{"compound": "low-density a-InGaZnO4 model with ρ = 4.75 g·cm⁻³", "system": "In atom (with a share of the trapped electrons; neighbours O at 2.14, 2.18, 2.19 and 2.19 Å; nearest metal Ga at 2.64 Å; 2.55 Å from the defect) at an O vacancy holding one H (charge -1; as H on metal; the missing O was bonded to 1 In, 1 Ga and 2 Zn; nearest metals Zn at 1.7 Å, Ga at 2.0 Å, Zn at 2.3 Å, In at 2.5 Å and Zn at 3.2 Å)", "method": "DFT (r2SCAN)", "remark": "not checked against measurements; a learned potential made the glass; it may ionize in a larger cell; metals trap two of the electrons, and in HSE06 such forms are almost never as stable as charge +1; without the cell's charged background, about 0.2 eV higher per unit of positive charge; with the core hole its sign may differ", "initial-state indium 1s core-electron binding energy minus its mean value in the film without defects [eV]": -0.24, "In 1s binding energy shift in the initial-state approximation, relative to the same atom without the defect [eV]": -0.36}
{"compound": "ThCr2Si2-type SrCo2Si2", "space_group": "I4/mmm", "system": "r2SCAN structure", "method": "hybrid DFT (HSE06)", "average Fermi velocity [×10⁵ m/s]": 7.41}
{"compound": "short-circuited metal-ferroelectric-metal capacitor of P4mm BaTiO3(001) with SrO-terminated SrRuO3(001) as the metal", "system": "17 cation layers, TiO2-terminated, -3% biaxial strain, cubic perovskite SrRuO3 strained to match the film, abrupt interfaces, single domain", "method": "spin-polarized r2SCAN+rVV10 on geometries relaxed without spin", "remark": "the same calculation in HSE06 missed its lab check; sensitive to spin; carriers spilled into the film in r2SCAN+rVV10, so barriers and fields reflect a pinned band edge, not the interface", "electron barrier height for polarization directed away from the interface [eV]": 1.21, "electron injection barrier at the electrode to which the polarization points [eV]": -0.02, "p-type Schottky barrier with polarisation pointing away from the interface [eV]": 1.09, "p-type Schottky barrier with polarisation pointing towards the interface [eV]": 2.32}
{"compound": "amorphous In-Ga-Zn oxide (In:Ga:Zn = 2:2:1)", "system": "O atom (bonded to 3 Ga; 3.28 Å from the defect) at interstitial H (charge +1; as a hydroxyl; nearest metals Ga at 2.2 Å, Ga at 2.5 Å, Ga at 2.7 Å, In at 2.8 Å and Ga at 3.3 Å)", "method": "LAK on r2SCAN geometries", "remark": "such values missed their lab check; a learned potential made the glass", "¹⁷O quadrupolar coupling constant C_Q [MHz]": 4.14}
{"compound": "interstitial hydrogen in amorphous indium gallium zinc oxide (In:Ga:Zn = 2:1:3)", "system": "structure 6, 162 atoms per cell, E_F = E_C, μ = ½E(H2)", "method": "DFT (r2SCAN)", "remark": "a learned potential made the glass; not checked against measurements; the trap may ionise in a larger cell; includes a lasting rearrangement of the glass", "lowest formation energy over all sites for a hydroxyl next to two trapped electrons at charge -1 [eV]": 0.80}
{"compound": "SiC", "space_group": "P63mc", "system": "Ti on Si's site at the C core of the basal 30° Shockley partial, 4H polytype, Burgers vector 1/3⟨1-100⟩, line along ⟨11-20⟩, glide plane (0001), core structure: glide set, with its core atoms paired along the line, one defect per 12.3 Å of line", "method": "HSE06 on r2SCAN geometries", "remark": "the same calculation in r2SCAN missed its lab check in Si", "defect–dislocation binding energy for q = 0, positive for attraction [eV]": 0.64}
{"compound": "reaction AlH(OSiH3)(g) + e⁻ → Al(OSiH3)⁺(g) + H(g) + 2e⁻", "method": "ωB97M-V//ωB97X-D3(BJ)", "remark": "not checked against measurements", "thermodynamic threshold (T = 0 K) [eV]": 10.27}
{"compound": "bare NiAl(110)", "system": "reaction HfCl4 → HfCl3* + Cl* at a full inhibitor layer of aniline (bound by aniline → C6H6N* + ½ H2; 4.3 per nm²), less one molecule per cell,, 0.92 nm² cell", "method": "r2SCAN+rVV10", "Bader charge on the reacting Ni atom in the transition state [e]": -1.62, "Bader charge on the reacting Hf atom in the transition state [e]": 2.26, "Bader charge on the reacting Cl atom in the transition state [e]": -0.79}
{"compound": "sapphire (Al2O3)", "system": "Be incorporated on the Al sublattice", "method": "DFT (r2SCAN)", "remark": "this charge state isn't settled", "Be–O nearest-neighbour bond length for charge +3 [Å]": 1.56, "off-centre displacement of the Be atom at charge +3 [Å]": 0.77, "Be–O nearest-neighbour bond length for charge 0 [Å]": 1.59, "off-centre displacement of the Be atom at charge 0 [Å]": 0.66}
{"compound": "corundum-type Ga2O3", "system": "P incorporated on the Ga sublattice, charge state +2, free-carrier scattering neglected, defect concentration 1 × 10²⁰ cm⁻³, directionally averaged", "method": "r2SCAN + T-matrix and Boltzmann transport", "remark": "this method missed its lab check on dopants that give free carriers; the defect's scattering is probably a little low", "lattice contribution to thermal conductivity at 300 K including boundary scattering with L_b = 20 nm [W m⁻¹ K⁻¹]": 5.47, "lattice contribution to thermal conductivity at 300 K including boundary scattering with L_b = 100 nm [W m⁻¹ K⁻¹]": 8.40, "lattice contribution to thermal conductivity at 300 K including boundary scattering with L_b = 1000 nm [W m⁻¹ K⁻¹]": 12.5}
{"compound": "MoAl5", "space_group": "P6322", "system": "DFT-r2SCAN optimised crystal structure", "method": "hybrid DFT (HSE06)", "ρ₀λ product along a (constant mean free path approximation) [×10⁻¹⁶ Ω m²]": 24.4, "ρλ along the c axis at constant λ [×10⁻¹⁶ Ω m²]": 30.1, "resistivity × mean free path (constant MFP, based on direction-averaged conductivity) [×10⁻¹⁶ Ω m²]": 26.1}
{"compound": "amorphous 1:1:2 indium-gallium-zinc oxide", "system": "Zn atom (bonded to 4 O; 2.44 Å from the defect) at interstitial H (charge -1; as a hydroxyl; nearest metals Zn at 2.4 Å, Zn at 2.4 Å, Zn at 2.5 Å, Ga at 2.8 Å and In at 3.0 Å)", "method": "LAK on r2SCAN geometries", "remark": "such values missed their lab check; a learned potential made the glass; it may ionize in a larger cell; metals trap two of the electrons, and in HSE06 such forms are almost never as stable as charge +1", "⁶⁷Zn quadrupole coupling C_Q (eQV_zz/h) [MHz]": 30.1}
{"compound": "NbHCp adsorbed on Si-terminated NbSi2(10-12)", "method": "RPBE//rev-vdW-DF2", "remark": "the same calculation in rev-vdW-DF2 missed its lab check", "formation energy E_f with respect to solid niobium and gaseous CH4 and H2 [eV]": 4.16}
{"compound": "shorted thin-film capacitor of wurtzite-structured Al0.67Sc0.33N(0001) with Ta-terminated TaC(111) as top and bottom electrodes", "system": "8-cation-layer film, minority cations ordered in zigzag chains, rocksalt TaC electrodes strained to the film lattice, monodomain with sharp interfaces, at the contact where P points toward the electrode", "method": "r2SCAN+rVV10", "remark": "not checked against measurements", "interfacial separation (outermost film cations to first electrode plane) [Å]": 2.20, "first-layer buckling of the electrode [Å]": 0.02, "area-normalized Bader charge of the adjacent half-electrode [e/nm²]": 1.58, "average atoms-in-molecules (AIM) charge q(N) of the film's outermost nitrogen [e]": -2.23, "furthest extent of the film's nitrogen beyond its last cation layer towards the electrode [Å]": -0.39}
{"compound": "slab model of the monoclinic ZrO2 (-111) surface (P21/c, free-standing, 6 cation layers)", "system": "bare, doped with 2 N for O and 1 O vacancy per 44 Å² cell, dopants in the outermost cation layer", "method": "r2SCAN+rVV10", "remark": "not checked against measurements", "mean number of cations bound to N": 4, "average bond length d_avg at the N site [Å]": 2.135, "mean N Bader charge [e]": -1.67, "shortest N–N distance [Å]": 3.70, "min. V_O–N spacing [Å]": 3.04, "mean change in the vectors of bonds distant from the dopant sites [Å]": 0.01}
{"compound": "α-quartz SiO2(0001) surface with 9.7 F atoms/nm²", "system": "etch step (*O)2SiF2 + CF2(g) → (*O)SiF2-CF2-*O (CF2 inserting into the Si-O back bond), computational cell spanning 1.44 nm² in the surface plane", "method": "transition-state theory on rev-vdW-DF2//r2SCAN+rVV10", "remark": "r2SCAN+rVV10 missed its lab check on barriers", "base-10 logarithm of the reaction rate in s⁻¹ per unoccupied site, starting from the gaseous reactant at 1 Torr and 25 °C": -9.7, "base-10 logarithm of the reaction rate in s⁻¹ per unoccupied site, starting from the gaseous reactant at 1 Torr and 250 °C": -5.3, "base-10 logarithm of the reaction rate in s⁻¹ per unoccupied site, starting from the gaseous reactant at 1 Torr and 600 °C": -2.8, "decadic logarithm of the barrier-crossing rate constant in s⁻¹ from the adsorbed state at 25 °C": -1.7, "decadic logarithm of the barrier-crossing rate constant in s⁻¹ from the adsorbed state at 250 °C": 3.5}
{"compound": "thermal ALD of NiSi on Ni/Si-terminated NiSi(111) from Ni(iPr-amd)2, then SiH2Cl2", "system": "doses: 10 Pa for 2 s then 100 Pa for 10 s, with 5 s purges, iPr-amd: N,N'-diisopropylacetamidinate", "method": "a mean-field microkinetic model on r2SCAN+rVV10//rev-vdW-DF2 (worse than guessing on published processes)", "remark": "this model missed its lab check; growth from the precursor alone may be false; the precursor already loosens a ligand as it lands; the model has no sink for the precursor's carbon, so any that stays limits growth; some by-products' volatility is assumed; no growth of NiSi, with solid SiC favoured; that may be false, as this functional puts deposition too far uphill; not yet steady", "net GPC (Ni, 100 °C) [atoms/nm²]": 0.00, "net GPC (Si, 100 °C) [atoms/nm²]": 0.0061}
{"compound": "gas-phase dissociative electron attachment e⁻ + BCl2(NHtBu) → BCl2⁻ + NHtBu", "method": "B2GP-PLYP-D3(BJ)//ωB97X-D3(BJ)", "remark": "not checked against measurements", "thermodynamic threshold (T = 0 K) [eV]": 4.32}
{"compound": "anion dissociation (TaHCl⁻ → TaH⁻ + Cl, gas phase)", "method": "ωB97M-V//ωB97X-D3(BJ)", "remark": "not checked against measurements; a ground state's spin is unsure", "fragmentation energy at 0 K [eV]": 5.50}
{"compound": "bare Ru(0001)", "system": "C atom (in C12H13Ru; bonded to H, 2 C and Ru; C-C 1.44 to 1.52 Å, C-Ru 2.19 Å) of reacted (benzene)(1,3-cyclohexadiene)ruthenium (split into C12H13Ru (on Ru) and H (on Ru)), coverage 0.99 per nm²", "method": "RPBE ΔSCF on r2SCAN+rVV10 geometries", "remark": "not checked against measurements; other products may be lower", "core-level C 1s binding-energy shift (relative to C bonded to H, 2 C and Ru in gaseous Ru(C6H6)(chd), 1.43, 1.52 and 2.16 Å from its heavy neighbours, after adding the adsorbate-free surface's work function) [eV]": -0.45}
{"compound": "amorphous 4:2:3 indium-gallium-zinc oxide", "system": "In atom (bonded to 6 O; 3.71 Å from the defect) at an O vacancy holding two H (charge +2; as one H on metal and a hydroxyl; the missing O was bonded to 4 In; nearest metals In at 2.1 Å, In at 2.3 Å, In at 2.6 Å, In at 2.6 Å and In at 3.3 Å)", "method": "HSE06 on r2SCAN geometries", "remark": "such values missed their lab check, which had only other elements; a learned potential made the glass", "¹¹⁵In NQCC (C_Q) [MHz]": -275}
{"compound": "two-atom system of uncharged S and Lu in free space", "system": "lowest electronic state found, head-on collision, vs. center-of-mass energy", "method": "scalar-relativistic LDA", "remark": "not checked against measurements", "distance of closest approach at 1000 eV [Å]": 0.572, "distance of closest approach at 3000 eV [Å]": 0.4042}
{"compound": "BuSH adsorbed on bare θ-TaN(0001), ending in Ta", "system": "adsorbed as the whole molecule, 1.12 per square nanometre", "method": "r2SCAN+rVV10", "remark": "the surface is metastable, as it has a lower form; at best metastable, as a reacted form is lower in r2SCAN+rVV10", "shortest bond length between an S atom of the adsorbate and an Ta atom of the surface [Å]": 2.45, "largest adsorption-induced change in S-C bond length [Å]": 0.045, "largest adsorption-induced change in S-H bond length [Å]": 0.037, "largest adsorption-induced change in C-H bond length [Å]": 0.028}
{"compound": "dissociative electron capture by gaseous SiH2(C2H4) to give SiH(C2H4)⁻ and atomic hydrogen", "method": "r2SCAN-D4//ωB97X-D3(BJ)", "remark": "not checked against measurements", "thermodynamic threshold (T = 0 K) [eV]": 2.19}